Simulation summary

- RbVF6 (space group Fm-3m, no. 225): r2SCAN density 2.14 g/cm³, energy above competing phases 39 meV/atom, cohesive energy 4.40 eV/atom
- KNi2Ge2 (space group I4/mmm, no. 139): r2SCAN density 4.95 g/cm³, cohesive energy 3.75 eV/atom, states at Fermi level 0.524 per eV per atom
- NaLuPb (space group P63/mmc, no. 194): r2SCAN density 8.52 g/cm³, cohesive energy 3.14 eV/atom, states at Fermi level 0.075 per eV per atom
- CaEu(CO3)2 (space group Pmn21, no. 31): r2SCAN density 4.30 g/cm³, energy above competing phases 7 meV/atom, cohesive energy 6.06 eV/atom